Simulation summary

[HSE06 hybrid DFT] CrMg6N5 (P63/mcm, no. 193): sizes of the largest moments within atomic spheres (Cr) = 0.76 μB
[HSE06 hybrid DFT] LaTi6O12 (Cm): sizes of the largest moments within atomic spheres (Ti) = 0.64 μB
[HSE06 hybrid DFT] ScSe2Zr (Imm2, no. 44): sizes of the largest moments within atomic spheres (Zr) = 0.17 μB, sizes of the largest moments within atomic spheres (Sc) = 0.15 μB
[HSE06 hybrid DFT] Ba2BiO6Pd (C2/m, no. 12): sizes of the largest moments within atomic spheres (Pd) = 0.50 μB